{"formula": "Sc2Y2La", "case": "(101) thin film, about 12 Å thick (on the ordered crystal's own axes), with Lu for the outermost Sc", "xc": "HSE", "density of states within about 0.2 eV of the Fermi level [states/eV per atom]": 0.913}
{"formula": "Al12Cr", "sg": "Im-3, cubic", "case": "(001) slab, 7.5 Å film", "xc": "rVV10", "remark": "doubtful: it includes the strain energy of another functional's geometry", "surface energy [J/m²]": 1.21}
{"formula": "hexagonal Mg3BN3", "case": "P_N (5-fold site), 1 in 24", "xc": "GGA-PBEsol", "substitution energy [eV]": 2.50}
{"formula": "NbWRuCo5", "sg": "Pmm2", "case": "neutral Nb vacancy, 32-atom cell, from the pure elements", "xc": "TM", "remark": "doubtful: it includes the strain energy of another functional's geometry", "formation energy [eV]": 4.51}